Task: estimate the r2SCAN result for an O atom (bonded to 1 In and 3 Zn; 3.22 Å from the defect) at interstitial H (charge +1; as a hydroxyl; nearest metals Zn at 2.4 Å, In at 2.6 Å, Zn at 2.6 Å, Zn at 2.8 Å and In at 2.9 Å) in amorphous InGaZnO4 of low density (5.24 g/cm³) (remark: not checked against measurements; a learned potential made the glass; without the cell's charged background, about 0.2 eV higher per unit of positive charge; with the core hole its sign may differ).
Answer: initial-state O 1s binding-energy shift (relative to its element's mean in the defect-free film) 0.12 eV and initial-state O 1s binding-energy shift (relative to the same atom without the defect) 0.15 eV